* gaseous Y(NMe2)2(OH)⁺, doublet, cation of: bis(dimethylamido)(hydroxo)yttrium: ωB97X-D3(BJ) Hirshfeld partial charge on yttrium 0.99 e, minimum q_Hirshfeld among the NMe₂ ligands -0.10 e, highest Hirshfeld charge on an NMe2 ligand 0.36 e, Hirshfeld charge on the OH ligand -0.26 e, Hirshfeld atomic spin population of yttrium 0.03, lowest Hirshfeld spin population of any NMe2 ligand 0.01